Calculated properties

| crystal | space group | system | theory | remark | result |
|---|---|---|---|---|---|
| Cu₆TaVTe₈ | P4̄m2 | Sb dopant on a Te site (next to 3 Cu and 1 V), x_Sb = 6.25% | HSE06 | - | calculated max. energy gap near E_F 1.229 eV; calculated highest occupied to lowest unoccupied eigenvalue gap 0.000 eV |
| Cu2Ti3O8 | C2/m | Zr substituting for Ti (site 1 of 2), 1 in 6 | HSE06 | not the ground state | calculated max. energy gap near E_F 3.101 eV; calculated highest occupied to lowest unoccupied eigenvalue gap 3.101 eV; total magnetic moment per cell 4 μB; maximum local spin moment 0.768 μB |
| Si₅C₇ | Pm | - | HISS | - | calculated max. energy gap near E_F 1.788 eV; calculated highest occupied to lowest unoccupied eigenvalue gap 1.788 eV |
| ScNbPt₂Sn₂ | Pmn2₁ | - | HSE06 | - | calculated max. energy gap near E_F 0.908 eV; calculated highest occupied to lowest unoccupied eigenvalue gap 0.908 eV |